## CoCrP<sub>2</sub> (P2<sub>1</sub>/m), (001) surface plane, 11.6 Å film
N12 results
remark: doubtful: it includes the strain energy of another functional's geometry
surface formation energy: 2.2 J/m2

## orthorhombic PVO<sub>4</sub> (Cmcm), neutral P<sub>V</sub> center, 36-atom cell, from the pure elements
r2SCAN+D3(BJ)-ATM results
remark: not the ground state; doubtful: it includes the strain energy of another functional's geometry
formation enthalpy: 5.7 eV

## Mg3SiGe (Pmc21)
PET-OMAD-S (machine-learned potential) results
polycrystalline transverse sound velocity: 2.903 km/s
θ<sub>D</sub> from elastic constants: 359.8 K

## Mn<sub>8</sub>Fe<sub>3</sub>NiAs<sub>4</sub> (P-43m)
r2SCAN meta-GGA results
remark: doubtful
electronic density of states near the Fermi level (within about 0.4 eV): 0.581 states/eV per atom
DOS spin polarization near E<sub>F</sub>: 61.62 %
maximum local spin moment: 3.134 μ_B